Simulation summary

| compound | case | functional | remark | energy per atom to break the cluster up completely into isolated adatoms on the surface [eV] | ΔE for detaching one adatom to infinite separation on the surface [eV] |
|---|---|---|---|---|---|
| Mg 2-mer on clean Si(100) reconstructed p(2×2) with buckled dimers | lowest-energy geometry found, no chemical reaction with the support | r²SCAN+rVV10 | this method missed its lab check; may include a change of the surface itself | -0.07 | -0.14 |